{"formula": "hydrogenated amorphous silicon carbonitride (a-SiCN:H, 21 at.% H, Si46N32C26H28 cell)", "case": "reaction Si-N + H2 → Si-H + H-N of one molecule with one Si-N bond, at one 1.74 Å bond picked as typical, with the attacked Si bonded to 2 N and 2 C, and the leaving N to 3 Si at angles of 90° and 129° to the bond, with the molecule beside it, before it reacts", "xc": "r2SCAN+rVV10", "remark": "the glass is a bond-switching model", "distance between the attacked Si and the leaving N [Å]": 1.76, "distance between the attacked Si and the attacking H of the molecule [Å]": 2.61, "H(attacking)–H(transferred) distance [Å]": 0.73, "interatomic distance between the departing N and the migrating H [Å]": 2.15}
{"formula": "Hf2Si2O5N2 (amorphous)", "case": "reaction Si-N + H2 → Si-H + H-N of one molecule with one Si-N bond, at one 1.68 Å bond picked for a low transition state, with the attacked Si bonded to 2 O and 2 N, and the leaving N to 2 Si and 1 Hf at angles of 121° and 128° to the bond, with the molecule beside it, before it reacts", "xc": "r2SCAN+rVV10", "remark": "a learned potential made the glass", "distance between the attacked Si and the leaving N [Å]": 1.68, "distance between the attacked Si and the attacking H of the molecule [Å]": 2.87, "H(attacking)–H(transferred) distance [Å]": 0.75, "interatomic distance between the departing N and the migrating H [Å]": 2.38}